trigonal MgZnTe2 (11-20) surface [No. 156], d_slab = 8.9 Å
functional: PBE0@PBE
computed band gap: 3.63 eV